bare (100) surface of ZrN, ordered monolayer of the thiol C6H6S (R-SH → RS* + ½ H2, R = phenyl) by BEEF-vdW on rev-vdW-DF2 geometries (remark: this kind of calculation missed its lab check) -> coverage Γ of lowest E per molecule (tested at 3.18, 3.82 and 4.77) 3.18 molecules/nm²
amorphous In-Ga-Zn oxide (In:Ga:Zn = 1:1:4), O atom (bonded to 2 In and 2 Zn at 1.93 to 2.52 Å), defect-free, quenched sample 6 by r2SCAN meta-GGA (remark: such values missed their lab check; a learned potential made the glass) -> electric quadrupole coupling constant C_Q of the O-17 nucleus 2.17 MHz, asymmetry ηQ of the quadrupole coupling tensor 0.28
extra S atom at the dangling bond of a C atom bound to three Si atoms near the interface of SiO2 on the (0001) and (000-1) faces of 4H-SiC, 1.0 Å inside 4H-SiC from interface 2, SiO2/4H-SiC on the (000-1) C face by HSE06 hybrid DFT (remark: one site in one model; the site was built around H, so may be tight; a lower structure may be missing; not checked against measurements) -> passivation reaction energy (negative if exothermic) exchanging atoms with orthorhombic S8 (Fermi level at mid-gap of 4H-SiC) 1.11 eV, passivation reaction energy (negative if exothermic) from H2S, releasing H2 (Fermi level at mid-gap of 4H-SiC) 1.53 eV
In-Ga-O in the amorphous phase (In:Ga at. ratio 1:5), O atom (neighbours Ga at 1.87 Å (which has 4 O), Ga at 1.88 Å (5 O), Ga at 1.90 Å (3 O); 2.64 Å from the defect) at interstitial H (charge -1; as H on metal; nearest metals Ga at 1.5 Å, Ga at 3.0 Å, Ga at 3.0 Å, Ga at 3.2 Å and Ga at 3.3 Å) by r²SCAN ΔSCF (remark: not checked against measurements; a learned potential made the glass; usually not the lowest form at this charge; without the cell's charged background, about 0.2 eV higher per unit of positive charge) -> O 1s binding energy relative to the average for oxygen in the defect-free film 0.08 eV